formula; symmetry; system; method; remark; result
hydroxylated monoclinic ZrO2(-111), with 4.5 bridging OH per nm²; -; "reaction O-H* + Si2Cl6 → O-Si(SiCl3)Cl2* + HCl (first ligand exchange; SiCl3 = trichlorosilyl), 1.33 nm² cell"; r2SCAN+rVV10; -; change in the cell's outward dipole (after the step, with any gaseous product gone, from the surface before the step) -0.60 e Å
AlTiN2; I4_1/amd; B bound to the Al vacancy, B-N coordination number 3, one Ti leaves its site to form the antisite Ti_Al; r²SCAN; "not checked against measurements; the lone vacancy reconstructs, with one Ti atom moved from its own site to a site of Al"; "binding energy of interstitial B to the vacancy (positive if they attract, without zero-point energy) 4.10 eV; binding energy of interstitial B to the vacancy (positive if they attract, with zero-point energy) 4.11 eV"
Ga-Zn-O in the amorphous phase (Ga:Zn at. ratio 2:1); -; "Ga atom (with a share of the trapped electrons; neighbours O at 1.87, 1.89 and 1.94 Å; nearest metal Ga at 2.43 Å; 1.31 Å from the defect) at an O vacancy (charge 0; the missing O was bonded to 3 Ga; nearest metals Ga at 1.3 Å, Ga at 1.8 Å, Ga at 2.9 Å, Zn at 3.4 Å and Ga at 3.5 Å)"; HSE06 ΔSCF on r2SCAN geometries; "not checked against measurements; a learned potential made the glass; includes a lasting rearrangement of the glass"; core-level Ga 2p binding-energy shift (relative to its element's mean in the defect-free film) -0.62 eV
InMe3 adsorbed on hydroxylated MgO(111), with 13.1 bridging OH per nm²; -; molecularly adsorbed at 1.09 per nm²; HSE06-D3//r2SCAN+rVV10; not checked against measurements; adsorption energy (negative if bound) -1.34 eV
AlV2C; P6_3/mmc; MAX-phase structure under uniaxial tensile stress along [2-1-10], lateral and shear stresses relaxed to zero; RPBE; -; "true tensile stress (at 15% tensile strain) 26.4 GPa; true tensile stress (at 17.5% tensile strain) 28.1 GPa"
Q³ α-cristobalite SiO2(101) surface (4.9 SiOH nm⁻²); -; "band of the rock of CH3 bonded to N (mixed with the antisymmetric N-C stretch of CH3 bonded to N; the 2nd highest in wavenumber of 3 such; one mode per cell) at the reacting site before the step O-Hf(C5H5)(NMe2)(OH)* + H2O → O-Hf(C5H5)(OH)2* + HNMe2 (earlier: HfCp(NMe2)3 binds at O-H and loses NMe2 as HNMe2, then H2O replaces the grafted group's NMe2 with OH, releasing HNMe2), in-plane cell area of 1.6 nm²"; rev-vdW-DF2; not checked against measurements; infrared intensity (per cell, field normal to the surface) 2.8 km/mol
amorphous InGaZnO4 (a-InGaZnO4); -; "O atom (bonded to 3 In; 2.84 Å from the defect) at interstitial H (charge -1; as H on metal; nearest metals In at 1.8 Å, In at 2.2 Å, Zn at 2.4 Å, Ga at 3.1 Å and Ga at 3.3 Å)"; HSE06 on r2SCAN geometries; "such values missed their lab check; a learned potential made the glass; usually not the lowest form at this charge; includes a lasting rearrangement of the glass"; quadrupole coupling C_Q of ¹⁷O 4.34 MHz
Si(100)-(2×1), with one OH and one H on each dimer, and every OH on the same side of the row; -; "reaction O-H* + O-SiH(NMe2)2* → (O)2SiH(NMe2)* + HNMe2 (later ligand exchange; following O-H* + SiH(NMe2)3 → O-SiH(NMe2)2* + HNMe2; the grafted Si is bonded to one O of the surface), 1.18 nm² cell"; RPBE//r2SCAN+rVV10; "r2SCAN+rVV10 missed its lab check on barriers; may be largely strain"; "activation barrier 0.86 eV; reverse barrier (from the adsorbed products) 0.90 eV"
SiF2I2* dissociation to SiF2I* and I* on NiSi(010) with mixed Ni/Si termination (indexed with b < a < c); -; -; RPBE//rev-vdW-DF2; -; energy of the transition state relative to the gas-phase reactant 0.57 eV
[Bi(C3H4N2)2(H2O)6]³⁺(aq); -; "dodecahedral, singlet, ligand bound by 2 ring N, protonated at ring N ×2; ligand, in any protonation state: imidazole"; B3LYP-D4/C-PCM with 12 explicit outer waters; -; "mean bond length from Bi to the ligand's ring N 2.402 Å; mean bond length from Bi to water 2.662 Å; number of hydrogen bonds donated to the outer waters 12; number of hydrogen bonds accepted from the outer waters 4"
MoC; P-6m2; tin diffusing by the vacancy mechanism, on the C sublattice, in a pair with one C vacancy; r²SCAN; "this method missed its lab check; an upper bound"; activation energy of diffusion at a fixed vacancy concentration 2.63 eV
α-Al2O3; R-3c; C on Al's site next to a vacancy of Al, charge +3, spin 5/2, about C1 symmetry, nucleus: O with 3 Al at 1.86 to 1.94 Å, 8.9 Å from the atom with the most spin, mean of 2 alike; r2SCAN on HSE06 geometries; in a test radical the isotropic part was over 25% off the all-electron value; "isotropic ¹⁷O hyperfine coupling a -17.3 MHz; axial ¹⁷O hyperfine coupling b (A∥ = a + 2b) -21.5 MHz"
wurtzite BeO; P6_3mc; nitrogen at an interstitial site, defects of charge -1, no scattering by free electrons or holes, mean over crystal directions; HSE06 (partly with r2SCAN force constants) + T-matrix and Boltzmann transport; "the same calculation in r2SCAN missed its lab check on dopants that give free carriers; the defect's scattering is probably a little low"; "lattice thermal conductivity at 300 K (1e17 defects/cm³) 382 W/(m K); lattice thermal conductivity at 300 K (1e18 defects/cm³) 375 W/(m K); lattice thermal conductivity at 300 K (1e19 defects/cm³) 325 W/(m K); lattice thermal conductivity at 300 K (1e20 defects/cm³) 164 W/(m K); lattice thermal conductivity at 300 K (1e21 defects/cm³) 50.0 W/(m K)"
amorphous InGaZnO_x (In/Ga/Zn molar ratio 2/1/3); -; "In atom (bonded to 5 O; 3.50 Å from the defect) at interstitial H (charge -1; as H on metal; nearest metals Zn at 1.7 Å, Zn at 1.8 Å, Zn at 1.9 Å, Ga at 3.5 Å and In at 3.5 Å)"; r²SCAN; "not checked against measurements; a learned potential made the glass; usually not the lowest form at this charge; includes a lasting rearrangement of the glass; without the cell's charged background, about 0.2 eV higher per unit of positive charge; with the core hole its sign may differ"; "initial-state In 1s binding-energy shift (relative to its element's mean in the defect-free film) -0.01 eV; initial-state In 1s binding-energy shift (relative to the same atom without the defect) 0.10 eV"
Ge; Fd-3m; ordered alloy with Sb on 1 of 16 Ge sites, neutral Ge15Sb cell of symmetry R3m, in tension along [111], other stresses relaxed; r²SCAN; -; "distance between the Ge-Ge neighbours that the load stretches most (at 0% tensile strain) 2.487 Å; distance between the Ge-Ge neighbours that the load stretches most (at 1% tensile strain) 2.499 Å; distance between the Ge-Ge neighbours that the load stretches most (at 2.5% tensile strain) 2.523 Å; distance between the Ge-Ge neighbours that the load stretches most (at 5% tensile strain) 2.571 Å; distance between the Ge-Ge neighbours that the load stretches most (at 7.5% tensile strain) 2.630 Å; distance between the Ge-Ge neighbours that the load stretches most (at 10% tensile strain) 2.696 Å"
borophosphosilicate glass with three B and two P to 14 Si (modelled as Si28B6P4O75); -; reaction P-O + H2S → P-SH + H-O of one molecule with one P-O bond, at one 1.58 Å bond picked for a low transition state, with the attacked P bonded to 4 O, and the leaving O to 1 P and 1 Si at an angle of 131° to the bond, with the molecule beside it, before it reacts; r2SCAN+rVV10; the glass is a bond-switching model; "distance from the attacked P to the leaving O 1.58 Å; distance from the attacked P to the molecule's S 5.80 Å; distance from the molecule's S to the transferred H 1.34 Å; distance from the leaving O to the transferred H 5.72 Å"
isolated Cl adatom on Rh(110); -; -; PBEsol; -; "distance to the nearest Rh atom (at the easiest hop's saddle) 2.41 Å; height above the clean surface's outermost atom (at the easiest hop's saddle) 1.34 Å; Bader charge (at the easiest hop's saddle) -0.42 e; magnitude of its Hirshfeld spin moment (at the easiest hop's saddle) 0.00 μB"
gaseous GeCl(OH)3; -; name: chlorotrihydroxygermane; G0W0@ωB97X-D3(BJ)//ωB97X-D3(BJ); not checked against measurements; "binding energy of occupied level 9 (counted from the highest, with levels of like energy grouped) 25.4 eV; binding energy of occupied level 10 (counted from the highest, with levels of like energy grouped) 31.5 eV; binding energy of occupied level 11 (counted from the highest, with levels of like energy grouped) 32.2 eV"
reaction Nb(CH3)3Cl2* → Nb(CH3)3Cl* + Cl* on Si-terminated NbSi2(10-12) precovered with 7.8 Cl per nm²; -; in-plane cell area 1.53 nm²; RPBE//rev-vdW-DF2; "the layer has a lower arrangement that the search missed; the surface itself rearranges; the layer rearranges into a higher form than its reference, and a lower one may exist"; energy of the transition state relative to the gas-phase reactant 6.01 eV
zinc-blende GaAs; F-43m; Ir on Ga's site, charge +1, 1 unpaired electron, no free-carrier scattering, 1e20 defects/cm³; PBEsol (partly with r2SCAN force constants) + T-matrix and Boltzmann transport; "the same calculation in r2SCAN missed its lab check on dopants that give free carriers; the defect's scattering is probably a little low; leaves out scattering by the defect's spin or reorientation; rough, as its electronic state depends on the k-points"; lattice thermal conductivity at 300 K (with only the defect's force-constant change) 16.6 W/(m K)
fluorinated wurtzite ZnO(0001), with 5.6 bridging F per nm²; -; recoil ejection of F from the surface, T = 0 K, cell area A = 1.08 nm², outward recoil ⊥ surface, F bound to 3 substrate Zn atoms, height −0.01 Å relative to the topmost atom; r2SCAN molecular dynamics; not checked against measurements; outward kinetic energy left to the F once it has escaped (estimated after a recoil of 7.889 eV) 2.47 eV
rock-salt phase of AlN containing 2.08 at.% Hf (cation basis) and 2.08 at.% C (anion basis); -; zero stress, one Al47HfCN47 special quasirandom structure (SQS); r2SCAN+rVV10; not checked against measurements; lattice constant a 4.055 Å
gaseous BCl(NMe3); -; name: chloro(trimethylamine)boron; G0W0@ωB97X-D3(BJ)//ωB97X-D3(BJ); not checked against measurements; "binding energy of occupied level 11 (counted from the highest, with levels of like energy grouped) 21.3 eV; binding energy of occupied level 12 (counted from the highest, with levels of like energy grouped) 24.1 eV; binding energy of occupied level 13 (counted from the highest, with levels of like energy grouped) 24.6 eV; binding energy of occupied level 14 (counted from the highest, with levels of like energy grouped) 30.3 eV"
tetragonal (P42/nmc) ZrO2 with Y on 12.5% of the cation sites, Si on 6.25% of the cation sites and compensating vacancies on 3.12% of the O sites; -; stress-free, one quasi-random Zr26Y4Si2O62 cell; r2SCAN+rVV10; the tetragonal cell is distorted, and is tetragonal only on average; "density 5.795 g/cm³; effective polar phonon frequency 259 cm-1"